DFT results

O abstraction from adsorbed cyclo[CH(O)CHCHCHCH] by the Ir(100) surface to form Cp(ads) and O(ads) by harmonic transition-state theory on r2SCAN+rVV10//rev-vdW-DF2 (remark: the same calculation in rev-vdW-DF2 missed its lab check on barriers) → log10 of the rate constant of the forward reaction in s⁻¹ at 200 °C 5.8, log10 of the rate constant of the forward reaction in s⁻¹ at 300 °C 7.1, log10 of the rate constant of the forward reaction in s⁻¹ at 400 °C 8.1, log10 kb (s⁻¹ per site, unit coverages) at 300 °C -0.9
CH₃OH* → CH₃* + OH* on molybdenum(321) with a preadsorbed acac layer of 1.8 acac per nm², 1.67 nm² cell, acac: acetylacetonate by harmonic transition-state theory on RPBE//rev-vdW-DF2 (remark: the layer has a lower arrangement that the search missed; the program warned about an electronic state) → log10 of the rate constant of the forward reaction in s⁻¹ at 200 °C 5.4, log10 of the rate constant of the forward reaction in s⁻¹ at 300 °C 6.8, log10 of the rate constant of the forward reaction in s⁻¹ at 400 °C 7.8, log10 kb (s⁻¹ per site, unit coverages) at 300 °C -11.7
reaction Ru(C6H6)(chd)* → Ru(cyclo[CH2CHCHCHCHCH])(C6H6)* + H* on Ru(10-15) precovered with 5.9 NH per nm², 1.69 nm² cell, chd: 1,3-cyclohexadiene by harmonic transition-state theory on rev-vdW-DF2 (remark: this method missed its lab check on clean surfaces' barriers; the layer rearranges into a higher form than its reference, and a lower one may exist; the barrier may be far too high, as the path may not begin at the reactant's lowest pose; the search may have missed a lower arrangement of the layer; DFT didn't follow the whole path; may be too fast, as any rise to the separated fragments isn't counted) → log10 of the rate constant of the forward reaction in s⁻¹ at 200 °C 3.2, log10 of the rate constant of the forward reaction in s⁻¹ at 300 °C 4.8, log10 of the rate constant of the forward reaction in s⁻¹ at 400 °C 5.9